According to rev-vdW-DF2, incoming N atom adsorbed on Mo(110) with 7.1 NH per nm² already on the surface (surface cell area 1.12 nm²) (remark: the layer has a lower arrangement that the search missed; the search may have missed a lower arrangement of the layer) has a minimum adsorbate–surface N–Mo distance of 1.98 Å.
At the r2SCAN+rVV10 level, NH3 precursor or reactant on an unpassivated β-Mo2N(001) surface (adsorbed as the whole molecule, 0.69 per square nanometre) (remark: the surface is metastable, as it has a lower form) shows a shortest N-Mo bond length between adsorbate and surface of 2.27 Å and a largest-magnitude change in N-H bond length on adsorption (signed) of 0.003 Å.
At the rev-vdW-DF2 level, NO adsorbed on Si-terminated Mo5Si3(110) shows a minimum adsorbate–surface N–Mo distance of 1.98 Å, a minimum adsorbate–surface O–Si distance of 1.74 Å and a length of the N–O bond in the adsorbed state of 1.42 Å.
At the rev-vdW-DF2 level, adsorbed SiBrN(CH3)2 on Si-terminated Mo3Si(110) shows a minimum adsorbate–surface N–Mo distance of 2.37 Å, a shortest adsorbate-surface Si-Si bond length of 2.35 Å, a minimum adsorbate–surface Si–Mo distance of 2.47 Å, a largest C-N bond length inside the adsorbate of 1.49 Å, a length of the N–Si bond in the adsorbed state of 1.84 Å and a length of the Si–Br bond in the adsorbed state of 2.28 Å.